Computed values

Hf2NbN3 in P-3m1, #164
functional: PET-OMat-S (machine-learned potential)
volume: 11 Å^3/atom